Simulation summary

O vacancy with added S near the amorphous SiO₂/amorphous InGaZnO₄ interface (5.6 Å into the a-SiO₂ from interface 1) was studied in HSE (remark: one site in one model), where its total spin moment in charge state +2 equals 0.00 μB, its S–O bond length, the shortest bond of the S atom, in charge state +2 equals 1.780 angstrom and its IAO-based partial atomic charge on S at total charge +2 equals 0.15 e.
Within HSE, Al on Si's site near the interface of SiO2 on the polar faces of Al0.25Ga0.75N (2.4 Å into the amorphous SiO2 from interface 1, the metal face, (0001), of Al0.25Ga0.75N against SiO2, at a site bonded to 4 O) (remark: one site in one model) is found to have a total spin moment in charge state -1 of 0.00 μB, an Al–O bond length, the shortest bond of the Al atom, in charge state -1 of 1.715 angstrom and an IAO-based partial atomic charge on Al at total charge -1 of 1.38 e.
C on Si's site near the interface of SiO2 on 4H-SiC(11-20) (2.0 Å into the amorphous SiO2 from interface 2, at a site bonded to 1 C + 3 O) was studied in HSE (remark: one site in one model; its depth differs with its charge), where its total spin moment in charge state -1 equals 1 μB, its C–O bond length, the shortest bond of the C atom, in charge state -1 equals 1.346 angstrom, its IAO-based partial atomic charge on C at total charge -1 equals 0.34 e and its max. Hirshfeld spin per atom (C, q = -1) equals 0.49 μB.
V_O near the HfSiO₄/Si(001) interface (in a-HfSiO₄, 0.8 Å from the Si(001)/HfSiO₄ interface (top Si face, interface 1), site bonded to 2 Si) was studied in HSE (remark: one site in one model), where its total spin moment in charge state +1 equals 1 μB, its R_min(Si-Si) across the vacancy (charge +1) equals 4.29 angstrom and its max. Hirshfeld spin per atom (Si, q = +1) equals 0.59 μB.
Within HSE, an O vacancy with added 2 F near the interface of SiO2 on relaxed Si0.25Ge0.75(001) (0.0 Å into the a-SiO₂ from interface 1) (remark: one site in one model) is found to have a total spin moment in charge state 0 of 0.00 μB.
Within HSE, a Si dangling bond (backed by three N) with added F near the interface of Si3N4 on the polar faces of GaN (5.1 Å into the amorphous Si3N4 from interface 2, the N face, (000-1), of GaN against Si3N4) (remark: one site in one model) is found to have a total spin moment in charge state 0 of 0.00 μB, a F–Si bond length, the shortest bond of the F atom, in charge state 0 of 1.580 angstrom and an IAO-based partial atomic charge on F at total charge 0 of -0.52 e.
carbon on the oxygen site with added fluorine near the interface of a-HfO₂ on a-In₂O₃ (6.4 Å into the a-In₂O₃ from interface 1) was studied in HSE (remark: one site in one model; its depth differs with its charge), where its total spin moment in charge state +5 equals 0.00 μB.
Within HSE, P on the Si site near the interface of Si₄O₅N₂ on Si(001) (site in the amorphous Si₄O₅N₂ film, 1.6 Å off interface 2, bonds to 1 nitrogen and 3 oxygen) (remark: one site in one model) is found to have a total spin moment in charge state +1 of 0.00 μB, a P–O bond length, the shortest bond of the P atom, in charge state +1 of 1.516 angstrom and an IAO-based partial atomic charge on P at total charge +1 of 2.15 e.
Within r²SCAN, an extra Sb atom in hydrogenated amorphous silicon carbide (SiC:H) with 42% H (charge 0, mean over cells' lowest sites) (remark: the glass is a bond-switching model) is found to have a M_tot of 1 μB.
Within HSE, the oxygen vacancy with an added fluorine atom near the interface of amorphous Al₂O₃ deposited on β-Ga₂O₃(2̄01) (at a depth of 3.3 Å inside the β-Ga₂O₃, measured from interface 1) (remark: one site in one model) is found to have a total spin moment in charge state +1 of 0.00 μB, a F–Ga bond length, the shortest bond of the F atom, in charge state +1 of 1.919 angstrom and an IAO-based partial atomic charge on F at total charge +1 of -0.46 e.
Within HSE, an O vacancy in the interfacial region of orthorhombic HfO₂(100) on amorphous SiO₂ (interface 2, depth 3.3 Å into a-SiO₂, 2 silicon neighbors) (remark: one site in one model) is found to have a total spin moment in charge state +2 of 0.00 μB and a R_min(Si-Si) across the vacancy (charge +2) of 4.74 angstrom.
Within HSE, interstitial H near the interface of amorphous Al2O3 on ZnO(11-20) (1.8 Å from interface 1 in a-Al₂O₃, bonded to 1 O for q = +1 and to 1 Al for q = -1) (remark: one site in one model) is found to have a total spin moment in charge state +1 of 0.00 μB, a H–O bond length, the shortest bond of the H atom, in charge state +1 of 0.991 angstrom and an IAO-based partial atomic charge on H at total charge +1 of 0.39 e.